Simulation summary

| Formula | Space group | Case | Method | Defect formation energy [eV] |
|---|---|---|---|---|
| MgPtPd4 | Cmmm | neutral Pd vacancy (site 1 of 2), 36-atom cell, from the pure elements | r²SCAN | 1.40 |